Ba2TeSe5 (Cm), holes; HSE06+SOC; thermoelectric power at 600 K and a carrier density of 1e+18 cm⁻³: 604 μV/K; thermoelectric power at 600 K and a carrier density of 1e+19 cm⁻³: 407 μV/K; thermoelectric power at 600 K and a carrier density of 1e+20 cm⁻³: 222 μV/K; thermoelectric power at 600 K and a carrier density of 1e+21 cm⁻³: 79 μV/K